DFT results

TaYAs (space group I4/mmm, #139), (001) biaxial strain, ε∥ = +2.25%, ε⊥ = 0; r2SCAN; avg. NN distance rNN: 2.867 Å; shortest Y–neighbor distance in the first coordination shell: 2.974 Å; largest Y–ligand distance in the first coordination shell: 3.086 Å
NiAs-type scandium monotelluride (space group P63/mmc, #194), (11-20) plane strained biaxially by +2%; r2SCAN; electronic density of states near the Fermi level (within about 0.2 eV): 0.807 states/eV per atom; ⟨vF⟩: 2.976 10⁵ m/s; E_strained − E_unstrained: 7.624 meV/atom; mean in-plane stress σ∥ (positive = tensile): 2.366 GPa
ZnRh2Ge (space group P4/mmm, #123); MACE-MPA-0 (machine-learned potential); lowest q = 0 optical phonon frequency ν_opt (minus sign if imaginary): 94.11 cm⁻¹
HgSrF4 (space group P4/mmm, #123), m/n superlattice, m = 1, n = 1; HSE06; mass per unit volume: 6.541 g/cm³; avg. NN distance rNN: 2.451 Å; unit cell dimension a: 4.031 Å; c: 5.689 Å; average nearest-neighbor distance around Sr (CN = 8): 2.491 Å; average nearest-neighbor distance around Hg (CN = 8): 2.443 Å
PbMgLi2Se4 (space group I-4, #82); HLE17; CBM effective mass: 0.85 m0
ZnAl4As4S (space group R3m), on the lattice of ZnGa4As4S; HSE06; calculated E_gap: 2.15 eV
RuB (space group Immm); PBEsol; electronic density of states near the Fermi level (within about 0.2 eV): 0.295 states/eV per atom; ⟨vF⟩: 6.373 10⁵ m/s; free-carrier plasma energy averaged over all directions: 5.812 eV; mean ρ0 × λ over crystal directions: 9.976 10⁻¹⁶ Ω m²
Pb4SrSe5 (space group Immm, #71); PBEsol (remark: doubtful); static k value: 78.9
Hf3TiRh4P4 (space group P-43m); PBEsol; V/N: 16.7 Å3/atom
W3Ag (space group Immm); PBEsol; electron-phonon resistivity at 300 K: 29.4 μΩ·cm
MgAl2SeSTe2 (space group P1); MACE-MPA-0 (machine-learned potential); lowest q = 0 optical phonon frequency ν_opt (minus sign if imaginary): 62.41 cm⁻¹
MgHgS2 (space group P-4m2), at 1 GPa; PBE0@PBE; calculated minimum vertical band gap: 2.864 eV